With HSE06//r2SCAN+rVV10, we obtain for a reorganized amorphous SiO2 surface with OH termination after HCl adsorption to a coverage of 4.1 nm⁻² (1.45 nm² cell) (remark: a rebuilt layer, which a real surface needn't reach; one patch of a glass that a learned potential made) a shift of the vacuum level from the unmodified surface (against the potential deep in the slab) of 0.54 eV.
With PBE0-D3(BJ), we obtain for the gas-phase reaction GeCl2(NMe2)2 → GeCl2(NMe2) + NMe2 a Ge-N distance to the leaving ligand in the reactant of 1.802 Å, a total Wiberg-Mayer bond order to the leaving ligand of 0.89, a relaxed force constant of the bond that breaks of 349 N/m, a Bader charge on the leaving ligand in the reactant of -0.47 e and an electronic dissociation energy to unrelaxed fragments of 318 kJ/mol.
Calculations on the reaction [TeO(HO2)2(OH)3]⁻ + H2O2 ⇌ [TeO(HO2)3(OH)2]⁻ + H2O in aqueous solution (ligand, in any protonation state: peroxide) with LC-ωPBE-D3(BJ)/SMD//B3LYP-D4 with no outer waters (remark: not checked against measurements, and ωB97M-V/SMD's mean absolute error on binding constants is 8.1 log units) yield a log10 of the equilibrium constant at 25 °C of -4.1.
With PBEsol (partly with r2SCAN force constants) + T-matrix, we obtain for As on C's site in 3C-SiC (space group F-43m) (charge +1) (remark: not checked against measurements; the defect's scattering is probably a little low; a weak resonance can come from the cell's size) a resonant phonon-scattering frequency of 5.0 THz.